Simulation summary

Compound  Symmetry  System  lab value  Method  Remark  CBM depth below vacuum [eV]
Nd₃TaO₇(001) surface  C222₁, no. 20  terminated by O over O and NdTa, from the bulk band edges  -  r2SCAN meta-GGA  4f levels left out  1.92
Ba₃SiS₅(011) surface  Pnma, no. 62  terminated by S over Ba, from the bulk band edges  -  HSE06 hybrid DFT  -  0.84
brookite titanium(IV) oxide(001) surface  Pbca, no. 61  terminated by O over O and Ti, from the bulk band edges  TiO2 (phase not stated): electron affinity 4.2 eV (approximate, solar cell photoanode)  HSE06 hybrid DFT  -  4.45
Ag₂PdO₂(001) surface  Immm, no. 71  terminated by AgO over Pd, from the bulk band edges  -  r2SCAN meta-GGA  -  4.58
CsTiF₄(001) surface  P4/nmm, no. 129  terminated by half a plane of Cs over Cs, from the bulk band edges  -  r2SCAN+U  -  0.50
La₂ZrS₅(011) surface  Pnma, no. 62  terminated by La over S, from the bulk band edges  -  HSE06 hybrid DFT  -  2.85
Sr₂GeSe₂S₂(010) surface  Ama2, no. 40  terminated by half a plane of Sr over S, from the bulk band edges  -  HSE06 hybrid DFT  -  1.69
Pb5ZrTi4O15  Cmm2  (010) surface, ending in half a plane of O over PbTiO, 2 O, PbTiO, 2 O and PbZrO, from the bulk band edges  -  r2SCAN meta-GGA  -  3.81
monoclinic GaAlO3  C2/m  (100) surface, ending in O over AlO, from the bulk band edges  -  r2SCAN meta-GGA  -  3.07
silver(I) tellurite (Ag₂TeO₃)  P2₁/c, no. 14  (010)-oriented surface, terminated by O over Ag, from the bulk band edges  -  r2SCAN meta-GGA  -  4.36
CsP₇(110) surface  Pbcm, no. 57  terminated by 2 Cs over P, from the bulk band edges  -  r2SCAN+rVV10  -  1.97
MgZn₇O₈(101̄0) surface  P3m1, no. 156  terminated by Zn₂O₂ over MgZnO₂, from the bulk band edges  -  r2SCAN meta-GGA  -  4.78
LaCuMgSe₃(100) surface  P2₁/m, no. 11  terminated by Se over Mg, from the bulk band edges  -  HSE06 hybrid DFT  -  4.38
Ru2CrGe  Fm-3m  (111) surface, ending in half a plane of Ru over Ge, from the bulk band edges  -  r2SCAN meta-GGA  -  3.79
NaCl-type baria(110) surface  -  terminated by half a plane of BaO over BaO, from the bulk band edges  BaO (Fm-3m): electron affinity 1.3 eV  HSE06 hybrid DFT  -  0.46
potassium ozonide (KO₃)  I4/mcm, no. 140  (101)-oriented surface, terminated by O over O and K₂O₂, from the bulk band edges  -  r2SCAN meta-GGA  -  3.77
MgHg₂Se₃(010) surface  Imm2, no. 44  terminated by HgSe over MgSe, from the bulk band edges  -  HSE06 hybrid DFT  -  5.37
scandium thiophosphate (ScPS₄)  P1̄, no. 2  (011)-oriented surface, terminated by S over S and Sc, from the bulk band edges  -  r2SCAN+rVV10  -  4.64
GaBr2  Pnna  (100) surface, ending in Ga over half a plane of Br and 2 Br, from the bulk band edges  -  r2SCAN+rVV10  -  3.19
Au₂InAlTe₄(102) surface  I4̄, no. 82  terminated by Te over Au₂InAlTe₃, from the bulk band edges  -  HSE06 hybrid DFT  -  4.59
sodium yttrium oxide (NaYO₂)  C2/c, no. 15  (110)-oriented surface, terminated by Na over O, from the bulk band edges  -  r2SCAN meta-GGA  -  -0.36
Zn₅Te₄Se(101̄0) surface  P3m1, no. 156  terminated by Zn₅Te₃Se₂ over Zn₅Te₅, from the bulk band edges  -  HSE06 hybrid DFT  -  4.01
GeNTe  C2/m  (11-1) surface, ending in Te over Ge, from the bulk band edges  -  HSE06 hybrid DFT  -  3.81
SrPdTeO6  P312  (0001) surface, ending in half a plane of Sr over 3 O, from the bulk band edges  -  HSE06 hybrid DFT  -  1.66